At the LDA level, AlInO3 (R3c, No. 161) (-3% strain applied along the [11-20] axis) shows a lowest optical-branch frequency at the BZ center (negative for an imaginary mode) of 150.9 cm^-1.
According to PET-MAD-S 1.6 (machine-learned potential), TiTa2NbAl12 (Pmmm, No. 47) has a lowest optical-branch frequency at the BZ center (negative for an imaginary mode) of 129.6 cm^-1.
At the PET-OMAD-S (machine-learned potential) level, PbGe7 (P3m1, No. 156) shows a lowest optical-branch frequency at the BZ center (negative for an imaginary mode) of 24.89 cm^-1.
According to LDA, InGaPSb (P3m1, No. 156) has a lowest optical-branch frequency at the BZ center (negative for an imaginary mode) of 43.36 cm^-1.
At the PBE level, copper indium diselenide (CuInSe2) (C2/m, No. 12) shows a lowest optical-branch frequency at the BZ center (negative for an imaginary mode) of 41.05 cm^-1.
According to PBEsol, zirconium silicon sulfide (ZrSiS) (P4/nmm, No. 129) (+2.4% isotropic strain within the (001) plane) has a lowest optical-branch frequency at the BZ center (negative for an imaginary mode) of 123.7 cm^-1.
At the PBE level, TiMoN2 (P-6m2, No. 187) (at a pressure of 3 GPa) shows a lowest optical-branch frequency at the BZ center (negative for an imaginary mode) of 237.6 cm^-1.
According to PBE, lanthanum chromite (LaCrO3) (Pnma, No. 62) (in the YCrO3 lattice) has a lowest optical-branch frequency at the BZ center (negative for an imaginary mode) of 90.32 cm^-1.
According to LDA, SiSn (Pmma, No. 51) (-2% strain applied along the [010] axis) (remark: doubtful: the k-mesh, or the interpolation on it, may be too coarse) has a lowest optical-branch frequency at the BZ center (negative for an imaginary mode) of -50.92 cm^-1.
At the r2SCAN level, LaCu2 (P6/mmm, No. 191) shows a lowest optical-branch frequency at the BZ center (negative for an imaginary mode) of 118.0 cm^-1.
According to LDA, 2H-gallium arsenide has a lowest optical-branch frequency at the BZ center (negative for an imaginary mode) of 55.92 cm^-1.
According to MACE-MPA-0 (machine-learned potential), TaMoRu3Co3 (P4mm, No. 99) has a lowest optical-branch frequency at the BZ center (negative for an imaginary mode) of 104.5 cm^-1.
At the SevenNet-0 (machine-learned potential) level, zinc metastannate (ZnSnO3) (R32, No. 155) shows a lowest optical-branch frequency at the BZ center (negative for an imaginary mode) of 80.33 cm^-1.
According to MACE-MPA-0+D3(BJ) (machine-learned potential), Li2TaVO6 (R-3) (on the lattice of Li2TaAsO6) has a lowest optical-branch frequency at the BZ center (negative for an imaginary mode) of -98.44 cm^-1.
At the r2SCAN+rVV10 level, 1T-niobium diselenide (P-3m1, No. 164) (-3% isotropic strain within the (0001) plane) shows a lowest optical-branch frequency at the BZ center (negative for an imaginary mode) of 153.6 cm^-1.
According to PBEsol, a sheet of MoS2 (+1% biaxial strain in its plane) has a lowest optical-branch frequency at the BZ center (negative for an imaginary mode) of 282.2 cm^-1.